Calculated properties

formula, symmetry, case, method, remark, result
InCuSiTe₄, "I4̄, #82", "S atom occupying a Te lattice site, 1 in 20", r²SCAN+SOC, doubtful: it includes the strain energy of another functional's geometry, substitution energy -0.60 eV
SrGa2Al, Pnma, "(010) surface, 10.4 Å film", HISS, -, work function 3.78 eV
SnPtPd, "P6̄2m, #189", "Zn atom occupying a Sn lattice site (next to 6 Pd and 3 Pt), 1 in 9", r2SCAN meta-GGA, -, substitution energy 0.43 eV
(110) AlNi₂Nb surface, "P4/mmm, #123", 5.9 Å film, DFT (PBEsol), doubtful, density of states within about 0.2 eV of the Fermi level 0.646 states/eV per atom
Co₅MoWTi, "Amm2, #38", -, r2SCAN meta-GGA, -, net moment 0.36 μB/atom
Bi₂Hg₁₃Se₉Te₆, "Cm, #8", middle pair, HSE06 hybrid DFT, doubtful: it includes the strain energy of another functional's geometry, interaction energy of the pair (negative for attraction) 0.253 eV
(100) AlCuNb surface, "I4mm, #107", 5.7 Å film, HSE06 hybrid DFT, doubtful: it includes the strain energy of another functional's geometry, surface energy 2.20 J/m2
Sc2PdCu, P4/mmm, "neutral Sc vacancy, 32-atom cell", r2SCAN meta-GGA, -, density of states within about 0.4 eV of the Fermi level 0.670 states/eV per atom